DFT results

r2SCAN meta-GGA gives an O_S center (site 5 of 6) in Mg₃CdZn₂S₆ [R3m, rhombohedral] (substituted fraction x = 1/18) a lattice constant a of 3.933 Å, a lattice constant c of 57.74 Å, a mean distance from the doped site to its 4 nearest neighbours of 2.156 Å and a change in volume per atom of -2.591 %.

N12 gives Zr₂NbSb [P4/mmm, tetragonal] a density of states within about 0.4 eV of the Fermi level of 0.673 states/eV per atom.

rev-vdW-DF2 gives Cu substituting for Au in AuAg2 [Fddd] (1 in 8) a density of states within about 0.4 eV of the Fermi level of 0.289 states/eV per atom.

r2SCAN meta-GGA gives a neutral Ag vacancy in Pd2AgZn [P4/mmm] (32-atom cell, from the pure elements) a formation energy of 1.42 eV.

HSE06 hybrid DFT predicts that a W_Mo center in CaMo₂O₄ [Imma, orthorhombic] (substituted fraction x = 1/8) has a substitution energy of 1.03 eV.

HSE06 hybrid DFT gives a Ga_In center (6-fold site) in Ni₂Ag₂In₅Bi [P3m1, trigonal] (substituted fraction x = 1/15) a density of states within about 0.4 eV of the Fermi level of 0.342 states/eV per atom.

RS-DDH predicts that 2H-MoTe₂ [P6₃/mmc, hexagonal] has a calculated widest gap near the Fermi level of 1.059 eV and a calculated gap between filled and empty levels of 1.059 eV. In experiments on it, the band gap is 1.0 eV (2H, indirect, bulk).

MACE-MPA-0+D3(BJ) (machine-learned potential) predicts that ordered Al₀.₇₅In₀.₂₅O [Amm2, orthorhombic] (remark: doubtful: the cell is unstable against strain in DFT) has a shear modulus (Hill average) of 34.23 GPa, a Young's modulus (Hill average) of 94.12 GPa, a Poisson's ratio (Hill average) of 0.375, a longitudinal speed of sound in a polycrystal of 6.644 km/s, a transverse speed of sound in a polycrystal of 2.973 km/s and an elastic Debye temperature of 415.1 K.